With DFT-LDA, we obtain for a (010) slab of Ni2Sc2Zn (#71) (d_slab = 10.2 Å) (remark: doubtful: it includes the strain energy of another functional's geometry) a surface formation energy of 2.0 J/m². Calculations on a (0001) slab of Co2CuNi3 (#164) (d_slab = 6.1 Å) with r²SCAN yield a surface formation energy of 1.9 J/m². With BEEF-vdW, we obtain for a (100) slab of BaGe3Pt (#107) (d_slab = 4.6 Å) (remark: doubtful: it includes the strain energy of another functional's geometry) a surface formation energy of 0.6 J/m². Calculations on a (001) slab of AgRu5Y6 (#71) (d_slab = 14.3 Å) with r²SCAN yield a surface formation energy of 1.7 J/m². With r²SCAN, we obtain for a (110) slab of Mo2Nb (#139) (d_slab = 13.4 Å) a surface formation energy of 2.9 J/m². Calculations on a (010) slab of C4CrHf2Ti (#12) (d_slab = 6.3 Å) with GGA-PBEsol yield a surface formation energy of 3.2 J/m². Calculations on a (110) slab of Ag2InZr (#99) (d_slab = 4.5 Å) with GGA-PBEsol yield a surface formation energy of 1.2 J/m². With r²SCAN, we obtain for a (001) slab of Hf2O6Ti (#136) (d_slab = 4.7 Å) a surface formation energy of 2.7 J/m². With SG4, we obtain for the (100) surface of W3CrB4 (Imm2) (7.7 Å film) (remark: doubtful: it includes the strain energy of another functional's geometry) a surface formation energy of 4.2 J/m². With r2SCAN+SOC, we obtain for a (100) slab of Mg3S2Se (#71) (d_slab = 7.4 Å) (remark: doubtful: it includes the strain energy of another functional's geometry) a surface formation energy of 0.9 J/m². Calculations on a (10-11) slab of Al2La2Se (#166) (d_slab = 14.9 Å) with r²SCAN yield a surface formation energy of 1.2 J/m². Calculations on a (110) slab of Nb5V (#12) (d_slab = 9.2 Å) with PET-OMAD-S (machine-learned potential) yield a surface formation energy of 2.4 J/m². With r²SCAN, we obtain for a (11-20) slab of Br6GeSbTl (#149) (d_slab = 14.3 Å) a surface formation energy of 0.1 J/m². Calculations on a (001) slab of Al5S8 (#216) (d_slab = 4.9 Å) with GGA-PBEsol yield a surface formation energy of 0.2 J/m². With HSE, we obtain for the (010) surface of AgCu9 (C2/m) (3.6 Å film) (remark: doubtful: it includes the strain energy of another functional's geometry) a surface formation energy of 1.3 J/m². With optB86b-vdW, we obtain for the (001) surface of Nb2Al3 (C2/m) (14.3 Å film) (remark: doubtful: it includes the strain energy of another functional's geometry) a surface formation energy of 2.9 J/m².